DFT results

Within PET-MAD-S 1.6 (machine-learned potential), Si4Ge3C (space group P-43m) is found to have a ΔH<sub>mix</sub> relative to SiGe (F-43m) and SiC (F-43m) of 264.3 meV/atom. Si2GeC (space group P-4m2) was studied in GFN1-xTB (tight binding) (remark: doubtful: the cell and its end members may not have kept one structure), where its ΔH<sub>mix</sub> relative to SiGe (F-43m) and SiC (F-43m) equals 196.1 meV/atom. Si4GeC3 (space group P-43m) was studied in WC (remark: doubtful: it includes the strain energy of another functional's geometry), where its ΔH<sub>mix</sub> relative to SiGe (F-43m) and SiC (F-43m) equals 383.7 meV/atom.